{"compound": "Y2MgNSe2F", "space_group": "P21/m", "method": "r²SCAN+rVV10", "theoretical band gap [eV]": 2.85}
{"compound": "Al1 O6 Si1 V1", "space_group": "I-42d", "method": "r²SCAN", "theoretical band gap [eV]": 1.94}